We ran LDA on Ge2H12Ga2N2 (P21/c) and found that its calculated band gap is 3.5 eV.

We ran LDA on CsCNS (Pbcm) and found that its average electron effective mass is 1.09 m₀.

We ran r²SCAN on PbCd3S3Te (R3m) and found that its average electron effective mass is 0.18 m₀.

When Sr2YScCu4Zn4 (C2/m) is calculated with PBEsol, the density of states within about 0.4 eV of the Fermi energy is 0.726 states/eV per atom, the G_Hill is 18.10 GPa, the E_VRH is 49.18 GPa, the Poisson's ratio (Hill) is 0.358, the longitudinal acoustic velocity (polycrystalline average) is 3.782 km/s and the polycrystalline transverse sound velocity is 1.777 km/s.

When Cs2NaFeBr6 (cesium sodium iron bromide) (Fm-3m) is calculated with mBEEF (remark: not the ground state), the highest spin magnetic moment among all atomic sites is 3.953 μ_B.

When the Zr-Zn-Bi compound Zr6ZnBi2 (P-62m) is calculated with PET-MAD-S 1.6 (machine-learned potential), the elastic stiffness constant C44 is 55.43 GPa, the Poisson's ratio (Hill) is 0.295, the longitudinal acoustic velocity (polycrystalline average) is 4.399 km/s, the polycrystalline transverse sound velocity is 2.371 km/s and the Debye temperature ΘD from the average sound velocity is 277.6 K.

When Ag2MgI4 (Cmmm) is calculated with HSE06, the formation enthalpy is -0.8 eV atom⁻¹.

When Hf2Sn2S5Se3 (P3m1) is calculated with HSE06+D3, the calculated minimum direct band gap is 2.174 eV.

When the Ta-Cu compound TaCu8 (I4/mmm) is calculated with PBEsol, the mean atomic volume is 12 Å^3/atom.

We ran HSE06 on Al3BNP3 (Cm) and found that its calculated band gap is 1.0 eV.

We ran PET-OMat-S (machine-learned potential) on Cs2RbIrF6 (cesium rubidium iridium fluoride) (I4/m) and found that its G_Hill is 6.73 GPa, its E_VRH is 18.93 GPa, its elastic stiffness constant C11 is 46.03 GPa, its elastic stiffness constant C12 is 35.19 GPa, its elastic stiffness constant C13 is 18.37 GPa and its elastic stiffness constant C33 is 64.83 GPa.

When the Zr-Au-Al-Ga compound Zr4Au4AlGa3 (P-43m) (uniaxial [001] strain of +3%) is calculated with r²SCAN, the median energy of optical excitations is 2.632 eV, the total energy per atom referenced to zero strain is 5.945 meV per atom and the uniaxial stress σ (positive in tension) is 3.114 GPa.